Calculated properties

Compound; Symmetry; Case; Method; Result
hexagonal Hf4AlN3; P6_3/mmc; (0001) biaxial strain, ε = +1%; DFT (PBE); density of states within about 0.4 eV of the Fermi energy 0.221 states/eV per atom
tetragonal ordered Hf0.5Zr0.5N; P4/nmm; (110) biaxial strain, ε = -3.6%; PW91; density of states within about 0.4 eV of the Fermi energy 0.287 states/eV per atom
tetragonal Tl5Bi3; I4/mcm; +0.75% axial strain in the [100] direction; DFT (LDA); "density of states within about 0.4 eV of the Fermi energy 0.521 states/eV per atom; strain energy per atom 0.125 meV/atom; uniaxial normal stress (compression negative) 0.152 GPa"
trigonal NiMoAl10; P312; (0001) biaxial strain, ε = -1%; rSCAN; density of states within about 0.4 eV of the Fermi energy 0.471 states/eV per atom
rhombohedral FeNi4S8; R-3m; -; DFT (r2SCAN); "density of states within about 0.4 eV of the Fermi energy 0.417 states/eV per atom; spin polarisation of the electronic states near the Fermi level 3.01 %; largest local spin magnetic moment μ_spin 3.329 μB"
Ti2NbVO8; Pmmm; -1.5% biaxial strain in the (001) plane, other dimensions held; DFT (PBE); "density of states within about 0.4 eV of the Fermi energy 0.408 states/eV per atom; spin polarisation of the electronic states near the Fermi level 57.81 %; largest local spin magnetic moment μ_spin 1.035 μB; strain energy per atom 9.467 meV/atom; average in-plane stress (σxx + σyy)/2 (tensile > 0) -9.357 GPa"
orthorhombic Cs4PF; Pmn2_1; (001) biaxial strain, ε = +3%; DFT (PBEsol); "density of states within about 0.4 eV of the Fermi energy 0.308 states/eV per atom; strain energy per atom 6.501 meV/atom; average in-plane stress (σxx + σyy)/2 (tensile > 0) 0.801 GPa"
tetragonal RuNiAl2; P4mm; -; DFT (LDA); density of states within about 0.4 eV of the Fermi energy 0.436 states/eV per atom
Re2MoO9; P4/mmm; -; DFT (r2SCAN); density of states within about 0.4 eV of the Fermi energy 0.160 states/eV per atom
trigonal AuCuSn2; P-3m1; (0001) biaxial strain, ε = +2%; RPBE; "density of states within about 0.4 eV of the Fermi energy 0.373 states/eV per atom; strain energy per atom 6.632 meV/atom; average in-plane stress (σxx + σyy)/2 (tensile > 0) 2.264 GPa"
tetragonal TiVO4; P-42_1m; +2% axial strain in the [110] direction; DFT (PBEsol); "density of states within about 0.4 eV of the Fermi energy 0.388 states/eV per atom; spin polarisation of the electronic states near the Fermi level 80.75 %; largest local spin magnetic moment μ_spin 0.795 μB; strain energy per atom 4.648 meV/atom; uniaxial normal stress (compression negative) 7.165 GPa"
δ-MoN; P63mc; -1.5% biaxial strain in the (0001) plane; DFT (LDA); density of states within about 0.4 eV of the Fermi energy 0.423 states/eV per atom